{"compound": "SrLaAlGeO6", "space_group": "R3", "method": "HSE06", "calculated bandgap energy [eV]": 5.24}
{"compound": "magnesium vanadium sulfide (Mg₃VS₄)", "space_group": "R3̄m, rhombohedral", "method": "HSE06", "calculated bandgap energy [eV]": 2.58}
{"compound": "LaAu₂Cd₈In intermetallic", "space_group": "I4₁/amd, tetragonal", "method": "r2SCAN", "calculated bandgap energy [eV]": 0.00}
{"compound": "Mg7Al22O40", "space_group": "C2", "method": "HSE06", "calculated bandgap energy [eV]": 6.41}